Computed values

Formula, Space group, System, Method, Remark, Result, observed
Nb8Ta, I4/mmm, dilute Pt impurity, r²SCAN, -, solution energy of Pt relative to its pure element -2.05 eV; enthalpy of dissolution per Pt atom at saturation -0.04 eV; Pt-induced volume change per dopant atom -4.8 Å³, -
Sc4SbTe4, C2/m, -, r²SCAN, -, weighted surface energy of the Wulff shape 0.40 J/m²; Wulff area fraction of the main facet family 51 %; flatness of the equilibrium crystal habit 1.28; Wulff shape elongation 1.04; sphericity of the equilibrium crystal shape 0.84; E_form (5 nm NP) -1.270 eV atom⁻¹, -
Al2BaO4, P6322, -, r2SCAN+rVV10, -, heat of formation -3.4 eV atom⁻¹, Al2BaO4 (P63): formation enthalpy = -2327.6 kJ/mol (298 K)
Y6VO12, R-3, -, r²SCAN, -, mass per unit volume 5.17 g/cm3; decomposition energy (negative if stable) 99 meV atom⁻¹; cohesion energy 6.83 eV atom⁻¹; DOS(EF) 0.45 per eV per atom, -
CoLaB, P4/nmm, -, r2SCAN+rVV10, -, mass per unit volume 6.51 g/cm3; decomposition energy (negative if stable) -2 meV atom⁻¹; cohesion energy 5.54 eV atom⁻¹; DOS(EF) 0.51 per eV per atom, -
RhSc16Ca7Se32, P-1, -, HSEsol, -, mean atomic volume 24 Å^3/atom, -
K2SrCdSb2, Pmc21, -, r2SCAN+rVV10, -, mean atomic volume 33 Å^3/atom, -
CdSiN2, Pna21, (110) facet, r2SCAN+rVV10, -, surface energy γ 2.0 J/m², -
ordered GaSb0.75As0.25, P-43m, -, HSE, -, calculated direct band gap 0.71 eV; calculated band gap including spin-orbit coupling 0.25 eV, "GaSb0.75As0.25 (alloy, F-43m): band gap = 0.68 eV (polycrystal, 300 K, optical)"
Ti53InC27N27, P1, -, r²SCAN, -, heat of formation -1.4 eV atom⁻¹, -
In2BaSe4, Fddd, Fe_In center, "r2SCAN+rVV10, against HSE06's band edges", -, donor depth below Ec 2.49 eV; acceptor level position above Ev 1.80 eV; deepest defect level measured from the nearest band edge 0.87 eV, -
Gd2B4O9, P-1, -, "r2SCAN (on a learned potential's structures, which DFT didn't relax again where its forces were small, with any size correction from that potential's own relaxations)", here with no correction for the supercell's size, 3D O vacancy migration barrier 2.10 eV, -